First-principles data

amorphous form of InGaZnO$_{4}$, O atom (bonded to 2 In, 1 Ga and 1 Zn; 3.54 Å from the defect) at an O vacancy (charge +2; the missing O was bonded to 2 In and 1 Ga; nearest metals Ga at 2.4 Å, In at 2.5 Å, In at 2.5 Å, Ga at 3.0 Å and Zn at 3.1 Å) / HSE06 on r2SCAN geometries (remark: such values missed their lab check; a learned potential made the glass) / quadrupole coupling C_Q of ¹⁷O: 3.77 MHz